Calculated properties

We ran r²SCAN+rVV10 with HSE06 band edges on the cubic gallium phosphide (110)/tetragonal digallium pentatelluride (101) heterojunction and found that its barrier height for holes going from GaP to Ga2Te5 is -0.157 eV and its barrier height for electrons going from Ga2Te5 to GaP is 0.560 eV.

When the orthorhombic silver thioarsenate (110)/tetragonal hafnium oxide (101) heterojunction is calculated with r²SCAN+rVV10 with HSE06 band edges, the barrier height for holes going from Ag3AsS4 to HfO2 is 2.07 eV and the barrier height for electrons going from HfO2 to Ag3AsS4 is -2.65 eV.